Task: estimate the r2SCAN meta-GGA result for Hf4V3Fe3W2 (R-3m).
Answer: density of states within about 0.4 eV of the Fermi energy 0.970 states/eV per atom, degree of spin polarisation around E_F 16.04 % and maximum site-projected spin moment 2.367 μ_B

Q: What does r2SCAN+rVV10 give for Cd_Ti in tetragonal Ti₄O₅ (I4/m) (doped with 25% cadmium)?
A: The density of states within about 0.4 eV of the Fermi energy is 0.341 states/eV per atom.

Task: estimate the r2SCAN meta-GGA result for neutral V_Zn (site 2 of 4) in trigonal SrCa₃Zn₈ (P3m1) (calculated in a cell of 36 atoms).
Answer: density of states within about 0.4 eV of the Fermi energy 0.465 states/eV per atom

Q: What does DFT (PBEsol) give for neutral Baᵢ in tetragonal BaMg₄Ge₃ (P4/mmm) (calculated in a cell of 32 atoms)?
A: The density of states within about 0.4 eV of the Fermi energy is 0.217 states/eV per atom.

Q: What does HSE06 hybrid DFT give for trigonal Nb₄WC₂N₃ (P3m1)?
A: The density of states within about 0.4 eV of the Fermi energy is 0.232 states/eV per atom, the Voigt–Reuss–Hill shear modulus is 210.6 GPa, the E_VRH is 522.3 GPa, the elastic tensor component C11 is 621.3 GPa, the elastic tensor component C12 is 208.3 GPa and the elastic tensor component C13 is 140.4 GPa.

Q: What does r2SCAN+rVV10 give for In_Zn (next to 8 Ni) in trigonal ZrNi₃Zn₂ (P3̄m1) (doped with 6.25% indium)?
A: The density of states within about 0.4 eV of the Fermi energy is 0.618 states/eV per atom.

Task: estimate the HSE06 hybrid DFT result for tetragonal WPd₁₂In₃ (P4/mmm).
Answer: density of states within about 0.4 eV of the Fermi energy 0.296 states/eV per atom

Q: What does r2SCAN meta-GGA give for B_Si (next to 3 Ge and 1 Si) in monoclinic Sn₃Ge₅Si₄ (Pm) (doped with 12.5% boron)?
A: The density of states within about 0.4 eV of the Fermi energy is 0.125 states/eV per atom.